DFT results

compound & space group & system & theory & remark & result \\
\hline
Au-Cu-Sn compound AuCu₃Sn₄ & P2/m & - & SevenNet-l3i5 (machine-learned potential) & - & lowest optical phonon at the zone centre (negative if imaginary) 28.76 cm⁻¹ \\
GeSi₃O₈ & P321 & P321-type order, 12% pairs of dissimilar atoms & PBE+D3 & doubtful: it includes the strain energy of another functional's geometry & energy relative to the P3 order -5.500 meV/atom \\